compound  space group  system  theory  remark  result
amorphous indium zinc oxide with an atomic In:Zn ratio of 2:1  -  O atom (bonded to 3 In; 3.32 Å from the defect) at an O vacancy holding one H (charge -1; as H on metal; the missing O was bonded to 3 In; nearest metals In at 2.0 Å, In at 2.0 Å, In at 2.2 Å, In at 3.3 Å and In at 3.8 Å)  r²SCAN  not checked against measurements; a learned potential made the glass; the structure isn't a minimum in HSE06; it may ionize in a larger cell; metals trap two of the electrons, and in HSE06 such forms are almost never as stable as charge +1; includes a lasting rearrangement of the glass; without the cell's charged background, about 0.2 eV higher per unit of positive charge; with the core hole its sign may differ  O 1s binding energy shift without final-state effects, relative to the O average in the defect-free film -0.24 eV; initial-state ΔBE(O 1s) vs. the same atom without the defect 0.16 eV
amorphous Al<sub>2</sub>O<sub>3</sub> with 7.2 OH per 100 Å² of surface  -  reaction OH* + CF3C2H4SH → C3H4F3S* + H2O, 1.11 nm² cell, gas at 10 Pa  transition-state theory on r²SCAN+rVV10  not checked against measurements; one patch of a glass that a learned potential made; the slab has a lower form  k<sub>B</sub> T² d ln k<sub>des</sub>/dT for the gaseous product at 250 °C 0.83 eV; log10 A (s⁻¹) for desorption of the gaseous product at 250 °C 15.6; log10 of the first-order rate constant for desorption of the gaseous product in s⁻¹ at 250 °C 7.6
α-quartz SiO<sub>2</sub>  P3<sub>2</sub>21  interstitial C atom (C<sub>i</sub>), charge +2  r²SCAN  such values missed their lab check; metastable, as the same atoms form a lower defect  initial-state O 1s BE shift vs. pristine bulk (one atom, 3.7 Å from defect center) 1.38 eV; initial-state O 1s BE shift vs. pristine bulk (one atom, 4.1 Å from defect center) 1.64 eV; initial-state O 1s BE shift vs. pristine bulk (one atom, 4.2 Å from defect center) 1.71 eV
O2 on Se's site in free-standing monolayer 1T-SnSe2  -  -  dielectric-dependent range-separated hybrid r²SCAN  -  ground-state charge for electron chemical potential at midgap 0.00 e; q<sub>max</sub> (stable charge states) 2 e; most negative stable charge state 0.00 e
Σ3 (55-1)/(117)[1-10] ATGB of CsCl-type IrAl  -  -  PBEsol  not checked against measurements; a lower structure may exist  W<sub>sep</sub> (work of separation) 3.94 J/m²
clean GaAs(001)-c(4×4)α  -  neutral Zn atom on Ga's site, 1.28 nm² cell  HSE06-D3(BJ)//r²SCAN+rVV10  r2SCAN+rVV10 missed its lab check; may include the trapping of the dopant's carrier  segregation energy from layer 9 to the surface layer, negative if favorable -0.57 eV; segregation energy from the ninth atomic layer to the third atomic layer (negative if favourable) -0.37 eV; segregation energy from the ninth atomic layer to the fifth atomic layer (negative if favourable) -0.04 eV; segregation energy from the ninth atomic layer to the seventh atomic layer (negative if favourable) -0.01 eV
O dangling bond backed by a single Al near the interface of amorphous Al<sub>2</sub>O<sub>3</sub> deposited on monolayer WSe<sub>2</sub>  -  1.0 Å into the amorphous Al2O3 from interface 2, Fermi level at the VBM of monolayer WSe2, against H2 molecules  r²SCAN+rVV10  one site in one model; not checked against measurements  defect formation energy from the H-passivated site, charge state 0 2.84 eV
amorphous In-Ga-Zn oxide (In:Ga:Zn = 3:1:2)  -  O atom (bonded to 2 In and 2 Zn at 1.96 to 2.21 Å), defect-free, quenched sample 1  r²SCAN  such values missed their lab check; a learned potential made the glass; the sign means little, as η is near 1  electric quadrupole coupling constant C_Q of the O-17 nucleus 2.29 MHz; quadrupolar asymmetry 0.98
H/Ge(110) surface, H-covered everywhere but the reaction site  -  reaction SnH3* → SnH* + H2(g) (elimination from an adsorbed fragment; the group's H leaves with one of its own H atoms) at two bonded surface atoms (Ge-SnH3 and Ge-H), 1.36 nm² cell  transition-state theory on rev-vdW-DF2//r²SCAN+rVV10  not checked against measurements; a higher saddle may lie on the way; the surface rearranged as it relaxed  log10 of the rate coefficient for crossing the barrier, in s⁻¹, at 300 °C 2.4; log10 of the rate coefficient for crossing the barrier, in s⁻¹, at 400 °C 4.0; log10 of the rate coefficient for crossing the barrier, in s⁻¹, at 500 °C 5.2
B2 AlY  -  r2SCAN structure  LAK + Boltzmann transport with a constant mean free path  not checked against measurements  orbital magnetoresistance with the field perpendicular to the current (three-axis average, field × mean free path = 100 T nm) 0.54 %; orbital magnetoresistance with the field perpendicular to the current (three-axis average, field × mean free path = 1000 T nm) 37 %; orbital magnetoresistance with field parallel to current (average of three axes, B times mean free path = 100 T nm) 0.036 %; orbital magnetoresistance with field parallel to current (average of three axes, B times mean free path = 1000 T nm) 0.39 %
gas-phase dissociation FeCp(OH) → Fe(OH) + Cp  -  -  r²SCAN-D4//ωB97X-D3(BJ)  not checked against measurements; a ground state's spin is unsure  bond cleavage energy at 0 K 3.60 eV
H at an interstitial site in amorphous In-Ga oxide (In:Ga = 2:1 at. ratio)  -  180-atom sample no. 2  HSE06  a learned potential made the glass; not checked against measurements; the RPA puts such levels lower in energy  E<sub>CBM</sub> − ε(+1/-1) for the lowest-energy site at each q (hydride only at q = -1) -1.11 eV; trap depth below E<sub>C</sub> of the (+1/-1) level, with the energetically preferred site taken for each charge -0.87 eV
SiH<sub>3</sub>Cl adsorbate on the Co/Si-terminated CoSi(100) facet  -  -  r²SCAN+rVV10//rev-vdW-DF2  the same calculation in rev-vdW-DF2 missed its lab check on binding energies; the slab's lower magnetic state isn't used  harmonic-oscillator adsorption free energy at 10 Pa, 200 °C -0.55 eV; harmonic-oscillator adsorption free energy at 10 Pa, 300 °C -0.30 eV; harmonic-oscillator adsorption free energy at 10 Pa, 400 °C -0.05 eV
single MoS<sub>2</sub> sheet  -  one impact of a neutral 25 eV Xe atom, incident along the normal, on a line that passes 1.44 Å from S at the top and 1.89 Å from S at the top, slab at 0 K, depths below the host's highest atom, negative above it  r²SCAN molecular dynamics  one trajectory, not a mean  potential energy gained by the system at time 308.3 fs 10.21 eV
6-cation-layer free-standing (10-10) slab of hexagonal wurtzite ZnO (P63mc)  -  2×1 cell, with 5 H2O taken up on each face per 34 Å² cell  r²SCAN+rVV10  not checked against measurements  ⟨d<sub>M</sub>–OH⟩ for surface μ_3-OH 2.02 Å; average Bader charge per surface OH group with 3 cation neighbors -0.65 e; mean Bader charge of surface H<sub>2</sub>O species with no bonded cation neighbors 0.00 e; mean H<sub>2</sub>O–cation bond distance for surface H<sub>2</sub>O with 1 cation neighbour 1.98 Å; average net charge from Bader analysis of surface H<sub>2</sub>O coordinated to 1 metal center 0.01 e
amorphous indium zinc oxide with an atomic In:Zn ratio of 5:1  -  interstitial H (charge -1; with two electrons trapped on metals)  r²SCAN  not checked against measurements; a learned potential made the glass; without the cell's charged background, about 0.2 eV higher per unit of positive charge; with the core hole its sign may differ; most sites may ionize in a larger cell; most sites include a lasting rearrangement of the glass; most sites are probably less stable than at charge +1  O 1s core-level shift ΔE<sub>B</sub> in the initial-state approximation, averaged over O within 4 Å of the defect excluding hydroxyl groups and referenced to those atoms without the defect (mean value for 8 sites) -0.07 eV; initial-state chemical shift of the O 1s binding energy (average for O up to 4 Å from the defect, OH groups excluded, relative to their own defect-free values, lower end of the range over 8 sites) -0.14 eV; highest of 8 per-site averages of the initial-state O 1s XPS binding energy shift for non-hydroxyl oxygen within 4 Å of the defect, with respect to the same atoms in its absence 0.00 eV